Calculated properties

## Ba5SrS2Se4 (C2/m)
DFT (PBEsol) results
E$_{form}$: -2.10 eV atom⁻¹

## Al$_5$Ta$_3$ (#65)
WC results
remark: doubtful: it includes the strain energy of another functional's geometry
E$_{form}$: -0.22 eV atom⁻¹